Crystal & Symmetry & Theory & Permittivity at 633 nm (ε1) & Permittivity at 633 nm (ε2) \\
\hline
SrZn2 & P6/mmm & r2SCAN & -12 & 6.9 \\
tetragonal ZrPd12Bi3 & P4/mmm, tetragonal & r2SCAN & -0.90 & 34 \\
orthorhombic La2Zn5Ge3 & Ibam, orthorhombic & r2SCAN & 0.37 & 25 \\
cubic Ti2MnRu & Fm-3m, cubic & r2SCAN & 6.5 & 22 \\
orthorhombic IrCuIn2 & Amm2, orthorhombic & r2SCAN & -1.6 & 17 \\
tetragonal Pu5Ru3 & I4/mcm, tetragonal & r2SCAN & -2.4 & 31 \\
hexagonal Ni2HfGe & P63/mmc, hexagonal & r2SCAN & 9.0 & 14 \\
orthorhombic La2RhIr4B4 & Fmmm, orthorhombic & r2SCAN & 7.8 & 17 \\
monoclinic La2MgNi2Al3 & Cm, monoclinic & r2SCAN & -0.91 & 20 \\
tetragonal Co2Pd & I4/mmm, tetragonal & r2SCAN & -21 & 25 \\
monoclinic KTa2Te4 & C2/m, monoclinic & r²SCAN+rVV10 & 8.4 & 6.5 \\
monoclinic BaIrSn & P21/c, monoclinic & r2SCAN & 1.7 & 12 \\
trigonal Pt3Zn2Al & P-3m1, trigonal & r2SCAN & -7.7 & 8.4 \\
TbRhIn & P-62m & r2SCAN & 1.1 & 14 \\
tetragonal SrCa5Zn4 & P4/mmm, tetragonal & r2SCAN & -6.8 & 6.2 \\
tetragonal YRh2Au & P4/mmm, tetragonal & r2SCAN & 3.1 & 18 \\
MgZrIn & Amm2 & r2SCAN & 3.8 & 17 \\
tetragonal TaVRu & P4/nmm, tetragonal & r2SCAN & 9.1 & 33 \\
PtAgSn2 & P-3m1 & r2SCAN & -16 & 20 \\
orthorhombic Pd4Te & Fdd2, orthorhombic & r2SCAN & -3.2 & 21 \\
YSc2InO & P4/mmm & r2SCAN & -3.0 & 22 \\
La2IrPdP2 & P-6m2 & r2SCAN & 2.0 & 10 \\
tetragonal La2RhBi4 & P-4m2, tetragonal & r²SCAN+rVV10 & -4.6 & 7.7 \\
ScPd9Cu2 & P4/mmm & r2SCAN & -9.0 & 18 \\
tetragonal AcCuSb2 & P4/nmm, tetragonal & r²SCAN+rVV10 & 7.8 & 11 \\
monoclinic Sr2Pd6Sb & C2/m, monoclinic & r2SCAN & -4.0 & 15 \\
Y3Mg2C & Cmmm & r2SCAN & -4.0 & 14 \\
hexagonal UCo4B & P6/mmm, hexagonal & r2SCAN & 0.06 & 32 \\
hexagonal YNi2Ga3 & P6/mmm, hexagonal & r2SCAN & -2.5 & 14 \\
tetragonal Ca2Au7Ge & P-4m2, tetragonal & r2SCAN & -8.9 & 11 \\
tetragonal Sc2OsZn & P4/mmm, tetragonal & r2SCAN & 7.0 & 21 \\
hexagonal UAl3C3 & P63/mmc, hexagonal & r2SCAN & 10 & 7.4 \\